At the PBEsol, harmonic level, SrInPbH (P3m1) (element: Sr) shows a single-axis r.m.s. vibration amplitude of strontium at 298 K calculated with the PBEsol functional of 0.160 angstrom.